DFT results

ZrSnS4 (space group P2/m) by r²SCAN+D3(BJ) → formation energy -1.2 eV/atom
VN (space group P63/mmc), (11-20) surface, 6.9 Å film by GGA-PBE → work function 3.8 eV; vs observed: VN (Fm-3m): work function 2.75 eV (thermionic emission)
EuGeN2 (space group P3m1) by PET-OMat-S (machine-learned potential) (remark: without LO-TO splitting) → highest zone-center phonon frequency 694 cm-1
corundum-type In2S3, (0001) surface, d_slab = 11.9 Å by GGA-PBEsol → ionization energy 6.6 eV
FeRh, (110) slab, roughly 8 Å in thickness, outermost Fe sites occupied by Ti by GGA-PBE → work function 4.5 eV
Ga2AlInO6 (space group R3) by GGA-PBEsol (remark: doubtful: it includes the strain energy of another functional's geometry) → energy of mixing from GaAlO3 and GaInO3 in the R-3 structure 23.43 meV/atom
bcc Fe (space group Im-3m), (111) surface, 4.0 Å film by PBE+rVV10L → density of states within about 0.2 eV of the Fermi level 1.097 states/eV per atom, spin polarisation near the Fermi level -17.10 %, largest spin moment on one atom 2.843 μB
SnGe2N4 (space group Cc), Al substituting for Ge (site 2 of 2), 1 in 8 by GGA-PBE → net spin moment of the cell 1.001 μB, largest spin moment on one atom 0.097 μB